DFT results

DFT-PBEsol predicts that the band of the rock of CH3 bonded to Si (mixed with the antisymmetric Si-C stretch of CH3 bonded to Si; the 3rd highest in wavenumber of 3 such; one mode per cell) at the reacting site after the step O-H* + SiMe3(NEt2) → O-SiMe2(NEt2)* + CH4 on SiO2 (amorphous, surface OH: 4.1 nm⁻²) (simulation cell of 1.5 nm²) (remark: not checked against measurements; one small patch, and a learned potential made the glass; the product may have lower forms) has an infrared intensity (per cell, field normal to the surface) of 0.2 km/mol.